Task: estimate the GGA-PBEsol result for Mn₂CoPt₂Pd₃ (space group Amm2).
Answer: theoretical energy gap 0.00 eV

Task: estimate the MS-PBEl result for Mg₄Au₃Al (space group R3̄m).
Answer: mean atomic volume 17.9 A^3/atom